zinc-blende SiGe (F-43m), vacancy of Ge next to interstitial O, an ordered alloy, net spin 0 μB at charge 0 and 1 μB at charge -1, in a metastable form at charge -1
functional: HSE06
remark: such values missed their lab check
luminescence band width at 0 K for capture of an electron by the defect with charge 0: 0.11 eV
full width at half maximum of the emission band at 0 K for hole capture at charge -1: 0.10 eV

monoclinic HfO2 (P21/c), C on O's site next to a vacancy of O, on the O site with 3 Hf neighbours at a mean 2.08 Å and the O site with 3 Hf neighbours at a mean 2.08 Å, net spin 1 μB at charge +3 and 0 μB at charge +2, in a metastable form at charge +2
functional: HISS
remark: it has rearranged away from the named sites; one charge is never the lowest (negative U); the host also self-traps holes; such values missed their lab check
full width at half maximum of the emission band at 0 K for hole capture at charge +2: 0.54 eV